DFT results

orthorhombic GaGd3O (C222, orthorhombic), Al substitutional on Ga, on 1 of 6 sublattice sites | r²SCAN | electronic density of states near the Fermi level (within about 0.4 eV): 0.534 states/eV per atom | total magnetization of the cell: 0.072 Bohr magnetons | largest single-site spin moment (m_max): 7.096 Bohr magnetons
orthorhombic In2PdZr (Cmcm, orthorhombic), (001) slab, 6.9 Å thick | r²SCAN | average nearest-neighbor distance: 2.772 Å | film thickness measured between the outermost atomic centers: 6.248 Å | minimum atomic pair distance r_min: 2.688 Å
CdSnZnO3 (P21/m), neutral Cd-on-Sn antisite, 24-atom cell | HISS | theoretical widest DOS gap near the Fermi level EF: 2.129 eV | theoretical energy gap between occupied and unoccupied states: 2.129 eV
tetragonal Cr4W (I4/m, tetragonal), (110) slab, 13.7 Å thick | MACE-MPA-0 (machine-learned potential) | γ_surf: 3.37 J/m2
Nb3Ni5Sb5 (P1), Ti substituting for Nb (site 1 of 2), 1 in 6 | PET-OMat-S (machine-learned potential) | energy of substitution: -0.78 eV
tetragonal ordered CoIn0.2Al0.8 (P4/mmm, tetragonal), (101) slab, 5.6 Å thick | HSE | net spin moment: 0.67 μ_B/atom
monoclinic MnYBaS4 (P21/m, monoclinic), K substitutional on Ba, on 1 of 4 sublattice sites | GGA-PBEsol | energy of substitution: 2.34 eV
trigonal ordered HfTaS2.5Se1.5 (P3m1, trigonal), neutral missing Se atom (site 1 of 3), vs. pure elements, 36 atoms/cell | optB88-vdW (remark: doubtful: it includes the strain energy of another functional's geometry) | defect formation energy: 3.43 eV